When Ti2WGa in Fm-3m is calculated with r²SCAN, the bulk modulus is 170 GPa.

When the (010) surface of CaH4P2O8 in P-1 is calculated with r2SCAN+rVV10, the ionization energy is 7.48 eV.

When Sc5SbSe4 in R-3m is calculated with r2SCAN+rVV10, the bulk modulus is 86 GPa.

We ran r²SCAN on the titanium molybdenum carbide Ti3MoC4 in R-3m and found that its density is 5.88 g/cm³, its energy above competing phases is 62 meV/atom, its cohesive energy is 7.02 eV/atom and its states at Fermi level is 0.24 per eV per atom.